DFT results

Within AMSET without the carriers' screening of phonons (r2SCAN's bands fitted to HSE06's, with spin-orbit coupling), ordered ZnTe0.8S0.2 (space group No. 44) is found to have a relative contribution of polar optical phonons to electron scattering in the pure crystal at 600 K of 96 %, an AMSET peak σS² along the most favourable axis divided by σS² along the least favourable axis at equal n-type doping and 600 K of 1.3, a peak n-type thermoelectric power factor S²σ at 600 K along the most favorable axis, from AMSET of 5.2 μW/(cm K²), an electrical conductivity at an electron concentration of 10¹⁹ cm⁻³ and 600 K (AMSET) of 171 S/cm and an electron drift mobility μ computed using AMSET at a carrier density of 10¹⁹ cm⁻³ and 600 K of 107 cm2/V·s. Within AMSET without the carriers' screening of phonons (r2SCAN's bands fitted to HSE06's, with spin-orbit coupling), RhSbTe (space group No. 198) (temperature: 600, bands: hse06, carriers: electrons, doping: 19) is found to have a relative contribution of polar optical phonons to electron scattering in the pure crystal at 600 K of 91 %, a Fröhlich scattering rate for electrons in the pristine material at 600 K of 33.3 per ps and an n-type Seebeck coefficient S (10¹⁹ cm⁻³, 600 K, AMSET) of -499 μV/K. Within AMSET without the carriers' screening of phonons (r2SCAN's bands fitted to HSE06's, with spin-orbit coupling), BiInTe (space group No. 62) (temperature: 600, bands: hse06, carriers: electrons, doping: 19) is found to have a relative contribution of polar optical phonons to electron scattering in the pure crystal at 600 K of 87 %, a Fröhlich scattering rate for electrons in the pristine material at 600 K of 45.5 per ps, an electrical conductivity at an electron concentration of 10¹⁹ cm⁻³ and 600 K (AMSET) of 197 S/cm and an n-type Seebeck coefficient S (10¹⁹ cm⁻³, 600 K, AMSET) of -254 μV/K. Within AMSET without the carriers' screening of phonons (r2SCAN's bands fitted to HSE06's, with spin-orbit coupling), Ag2GaAlTe4 (space group No. 121) (temperature: 600, bands: hse06, carriers: electrons, doping: 19) is found to have a relative contribution of polar optical phonons to electron scattering in the pure crystal at 600 K of 88 %, a Fröhlich scattering rate for electrons in the pristine material at 600 K of 34.8 per ps, an electrical conductivity at an electron concentration of 10¹⁹ cm⁻³ and 600 K (AMSET) of 230 S/cm and an n-type Seebeck coefficient S (10¹⁹ cm⁻³, 600 K, AMSET) of -221 μV/K. CsNaSn2Sb2 (space group No. 160) was studied in AMSET without the carriers' screening of phonons (r2SCAN's bands fitted to HSE06's, with spin-orbit coupling), where its relative contribution of polar optical phonons to electron scattering in the pure crystal at 600 K equals 90 %, its AMSET peak σS² along the most favourable axis divided by σS² along the least favourable axis at equal n-type doping and 600 K equals 1.9, its peak n-type thermoelectric power factor S²σ at 600 K along the most favorable axis, from AMSET equals 46.0 μW/(cm K²), its electrical conductivity at an electron concentration of 10¹⁹ cm⁻³ and 600 K (AMSET) equals 122 S/cm and its electron drift mobility μ computed using AMSET at a carrier density of 10¹⁹ cm⁻³ and 600 K equals 76 cm2/V·s. Within r2SCAN, AgAs2 (space group No. 14) (temperature: 600, carriers: electrons, doping: 19) is found to have a relative contribution of polar optical phonons to electron scattering in the pure crystal at 600 K of 62 %, a Fröhlich scattering rate for electrons in the pristine material at 600 K of 17.6 per ps, an electrical conductivity at an electron concentration of 10¹⁹ cm⁻³ and 600 K (AMSET) of 213 S/cm, a deformation potential Ξ of the conduction band of 3.1 eV, an ε∞ (AMSET input) of 16.2 and a low-frequency dielectric constant used as input to AMSET of 17.7. Cu2MgIn2S5 (space group No. 8) was studied in AMSET without the carriers' screening of phonons (r2SCAN's bands fitted to HSE06's, with spin-orbit coupling), where its relative contribution of polar optical phonons to electron scattering in the pure crystal at 600 K equals 95 %, its AMSET peak σS² along the most favourable axis divided by σS² along the least favourable axis at equal n-type doping and 600 K equals 1.2, its peak n-type thermoelectric power factor S²σ at 600 K along the most favorable axis, from AMSET equals 5.8 μW/(cm K²), its electrical conductivity at an electron concentration of 10¹⁹ cm⁻³ and 600 K (AMSET) equals 142 S/cm and its electron drift mobility μ computed using AMSET at a carrier density of 10¹⁹ cm⁻³ and 600 K equals 89 cm2/V·s. Within AMSET without the carriers' screening of phonons (r2SCAN's bands fitted to HSE06's, with spin-orbit coupling), CdSbAs (space group No. 24) (temperature: 600, bands: hse06, carriers: electrons, doping: 19) is found to have a relative contribution of polar optical phonons to electron scattering in the pure crystal at 600 K of 90 %, a Fröhlich scattering rate for electrons in the pristine material at 600 K of 55.1 per ps, an electrical conductivity at an electron concentration of 10¹⁹ cm⁻³ and 600 K (AMSET) of 224 S/cm and an n-type Seebeck coefficient S (10¹⁹ cm⁻³, 600 K, AMSET) of -224 μV/K. In4Ga4GeSiTe8 (space group No. 81) (temperature: 600, bands: hse06, carriers: electrons, doping: 19) was studied in AMSET without the carriers' screening of phonons (r2SCAN's bands fitted to HSE06's, with spin-orbit coupling), where its relative contribution of polar optical phonons to electron scattering in the pure crystal at 600 K equals 94 %, its Fröhlich scattering rate for electrons in the pristine material at 600 K equals 37.2 per ps, its electrical conductivity at an electron concentration of 10¹⁹ cm⁻³ and 600 K (AMSET) equals 230 S/cm and its n-type Seebeck coefficient S (10¹⁹ cm⁻³, 600 K, AMSET) equals -231 μV/K. Cu2ZnSiSe3S (space group No. 8) was studied in AMSET without the carriers' screening of phonons (r2SCAN's bands fitted to HSE06's, with spin-orbit coupling), where its relative contribution of polar optical phonons to electron scattering in the pure crystal at 600 K equals 94 %, its AMSET peak σS² along the most favourable axis divided by σS² along the least favourable axis at equal n-type doping and 600 K equals 1.1, its peak n-type thermoelectric power factor S²σ at 600 K along the most favorable axis, from AMSET equals 6.5 μW/(cm K²), its electrical conductivity at an electron concentration of 10¹⁹ cm⁻³ and 600 K (AMSET) equals 186 S/cm and its electron drift mobility μ computed using AMSET at a carrier density of 10¹⁹ cm⁻³ and 600 K equals 116 cm2/V·s. Within AMSET without the carriers' screening of phonons (r2SCAN's bands fitted to HSE06's, with spin-orbit coupling), As2Te2Se (space group P21/c) (temperature: 600, bands: hse06, carriers: electrons, doping: 19) is found to have a relative contribution of polar optical phonons to electron scattering in the pure crystal at 600 K of 90 %, a Fröhlich scattering rate for electrons in the pristine material at 600 K of 56.8 per ps, an electrical conductivity at an electron concentration of 10¹⁹ cm⁻³ and 600 K (AMSET) of 60 S/cm and an n-type Seebeck coefficient S (10¹⁹ cm⁻³, 600 K, AMSET) of -423 μV/K. Within AMSET without the carriers' screening of phonons (r2SCAN's bands fitted to HSE06's, with spin-orbit coupling), K2Na2InAl3Bi4Sb12 (space group No. 6) (temperature: 600, bands: hse06, carriers: electrons, doping: 19) is found to have a relative contribution of polar optical phonons to electron scattering in the pure crystal at 600 K of 79 %, a Fröhlich scattering rate for electrons in the pristine material at 600 K of 53.4 per ps, an electrical conductivity at an electron concentration of 10¹⁹ cm⁻³ and 600 K (AMSET) of 90 S/cm and an n-type Seebeck coefficient S (10¹⁹ cm⁻³, 600 K, AMSET) of -367 μV/K. Within AMSET without the carriers' screening of phonons (r2SCAN's bands fitted to HSE06's, with spin-orbit coupling), TlCuHfTe3 (space group Pnma) is found to have a relative contribution of polar optical phonons to electron scattering in the pure crystal at 600 K of 96 %, an AMSET peak σS² along the most favourable axis divided by σS² along the least favourable axis at equal n-type doping and 600 K of 679.1, a peak n-type thermoelectric power factor S²σ at 600 K along the most favorable axis, from AMSET of 28.2 μW/(cm K²), an electrical conductivity at an electron concentration of 10¹⁹ cm⁻³ and 600 K (AMSET) of 19 S/cm and an electron drift mobility μ computed using AMSET at a carrier density of 10¹⁹ cm⁻³ and 600 K of 12 cm2/V·s. GaGe2SbTe6 (space group No. 146) (temperature: 600, bands: hse06, carriers: electrons, doping: 19) was studied in AMSET without the carriers' screening of phonons (r2SCAN's bands fitted to HSE06's, with spin-orbit coupling), where its relative contribution of polar optical phonons to electron scattering in the pure crystal at 600 K equals 89 %, its Fröhlich scattering rate for electrons in the pristine material at 600 K equals 85.8 per ps, its electrical conductivity at an electron concentration of 10¹⁹ cm⁻³ and 600 K (AMSET) equals 57 S/cm and its n-type Seebeck coefficient S (10¹⁹ cm⁻³, 600 K, AMSET) equals -411 μV/K. Within AMSET without the carriers' screening of phonons (r2SCAN's bands fitted to HSE06's, with spin-orbit coupling), γ-In2Se3 (space group P61) is found to have a relative contribution of polar optical phonons to electron scattering in the pure crystal at 600 K of 98 %, an AMSET peak σS² along the most favourable axis divided by σS² along the least favourable axis at equal n-type doping and 600 K of 1.0, a peak n-type thermoelectric power factor S²σ at 600 K along the most favorable axis, from AMSET of 4.2 μW/(cm K²), an electrical conductivity at an electron concentration of 10¹⁹ cm⁻³ and 600 K (AMSET) of 113 S/cm and an electron drift mobility μ computed using AMSET at a carrier density of 10¹⁹ cm⁻³ and 600 K of 71 cm2/V·s. silicon telluride (Si2Te3) (space group No. 15) was studied in AMSET without the carriers' screening of phonons (r2SCAN's bands fitted to HSE06's, with spin-orbit coupling), where its relative contribution of polar optical phonons to electron scattering in the pure crystal at 600 K equals 75 %, its AMSET peak σS² along the most favourable axis divided by σS² along the least favourable axis at equal n-type doping and 600 K equals 4.4, its peak n-type thermoelectric power factor S²σ at 600 K along the most favorable axis, from AMSET equals 42.8 μW/(cm K²), its electrical conductivity at an electron concentration of 10¹⁹ cm⁻³ and 600 K (AMSET) equals 21 S/cm and its electron drift mobility μ computed using AMSET at a carrier density of 10¹⁹ cm⁻³ and 600 K equals 13 cm2/V·s.